Simulation summary

Crystal  Space group  System  Method  Cell volume per atom [Å³/atom]
TiSi2O6  C222  at 2 GPa  SevenNet-l3i5 (machine-learned potential)  15.7